Calculated properties

When GaBP2 in R3m is calculated with PET-OMAD-S (machine-learned potential), the isotropic shear modulus μ (Hill approximation) is 65.10 GPa, the Hill-averaged Young's modulus is 162.7 GPa, the second-order elastic constant C<sub>11</sub> is 189.7 GPa, the second-order elastic constant C<sub>12</sub> is 60.55 GPa, the second-order elastic constant C<sub>13</sub> is 56.99 GPa and the second-order elastic constant C<sub>33</sub> is 254.4 GPa.

In the lab, Bi2Se3 (R-3m) shows a Young's modulus of 58.6 GPa (film, polycrystalline, (00l)-textured, nanoindentation). We ran PET-OMat-S+D3(BJ) (machine-learned potential) on rhombohedral Bi<sub>2</sub>Se<sub>3</sub> in No. 166 and found that its isotropic shear modulus μ (Hill approximation) is 19.47 GPa, its Hill-averaged Young's modulus is 49.98 GPa, its second-order elastic constant C<sub>11</sub> is 77.44 GPa, its second-order elastic constant C<sub>12</sub> is 24.49 GPa, its second-order elastic constant C<sub>13</sub> is 25.61 GPa and its second-order elastic constant C<sub>33</sub> is 48.51 GPa.

We ran PET-OMAD-S+D3(BJ) (machine-learned potential) on orthorhombic Al<sub>2</sub>In<sub>5</sub>NAs<sub>6</sub> in No. 44 and found that its isotropic shear modulus μ (Hill approximation) is 29.24 GPa, its Hill-averaged Young's modulus is 77.01 GPa, its Poisson's ratio from the Hill-averaged bulk and shear moduli is 0.317, its empirical-model Hv is 4.415 GPa, its longitudinal acoustic velocity (polycrystalline average) is 4.477 km s⁻¹ and its transverse wave speed c<sub>T</sub> in a polycrystalline solid is 2.318 km s⁻¹.

We ran PET-OMat-S (machine-learned potential) on rhombohedral PbSi<sub>4</sub>Ge<sub>5</sub> in No. 160 and found that its isotropic shear modulus μ (Hill approximation) is 32.78 GPa, its Hill-averaged Young's modulus is 83.10 GPa, its second-order elastic constant C<sub>11</sub> is 107.7 GPa, its second-order elastic constant C<sub>12</sub> is 28.57 GPa, its second-order elastic constant C<sub>13</sub> is 41.03 GPa and its second-order elastic constant C<sub>33</sub> is 99.57 GPa.